Computed values

With r2SCAN+rVV10, we obtain for Cu2HgSnSe3S [Cm] a theoretical Eg of 0.00 eV. With r2SCAN meta-GGA, we obtain for the (11-20) surface of KCo2Al9 [P6/mmm] (non-spin-polarized) a vacuum work function of 3.95 eV.